compound	space group	system	functional	density of states within about 0.2 eV of the Fermi level [states/eV per atom]	mean Fermi velocity [10⁵ m/s]
Ni₂LaSi	R-3m	[0001]–[11-20] shear strain: +3.38%	SCAN	0.584	4.729